## In2CS (R3m), (11-20) surface, 5.8 Å film
PBE results
calculated smallest valence-to-conduction band gap at the same k-point: 0.408 eV